Computed values

We ran hybrid DFT (HSE06) on Lu on Hf's site next to W on Hf's site in monoclinic HfO2 (space group P21/c) (charge 0, spin 1/2, about C1 symmetry, nucleus: O with 1 W at 1.93 Å and 2 Hf at 2.15 to 2.17 Å, 1.93 Å from the atom with the most spin) and found that its oxygen-17 hyperfine interaction tensor eigenvalue closest to zero is 6.60 MHz, its ¹⁷O principal hyperfine coupling constant (middle by magnitude) is -7.61 MHz, its largest-magnitude principal value of the ¹⁷O hyperfine tensor is 12.0 MHz and its core contribution to the ¹⁷O Fermi contact term is 0.60 MHz.

When a defect pair of substitutional Mg on the Al site and substitutional Mg on the Al site in theta-alumina (charge 0, spin 1, on the Al site with 6 O at a mean 1.93 Å and the Al site with 6 O at a mean 1.93 Å, about Ci symmetry, nucleus: O with 2 Al at 1.71 to 1.73 Å and 1 Mg at 1.96 Å, 2.85 Å from the atom with the most spin, mean of 2 alike) is calculated with hybrid DFT (HSE06), the oxygen-17 hyperfine interaction tensor eigenvalue closest to zero is 0.09 MHz, the ¹⁷O principal hyperfine coupling constant (middle by magnitude) is 0.40 MHz, the largest-magnitude principal value of the ¹⁷O hyperfine tensor is -6.72 MHz and the core contribution to the ¹⁷O Fermi contact term is 1.89 MHz.

When substitutional Tc on the Zr site in monoclinic zirconia (space group P21/c) (charge +1, spin 1, about C1 symmetry, nucleus: O with 1 Tc at 2.13 Å, 3 Zr at 2.20 to 2.31 Å and 1 O at 2.42 Å, 2.13 Å from the atom with the most spin) is calculated with hybrid DFT (HSE06), the oxygen-17 hyperfine interaction tensor eigenvalue closest to zero is -0.53 MHz, the ¹⁷O principal hyperfine coupling constant (middle by magnitude) is -2.72 MHz, the largest-magnitude principal value of the ¹⁷O hyperfine tensor is 8.70 MHz and the core contribution to the ¹⁷O Fermi contact term is -1.14 MHz.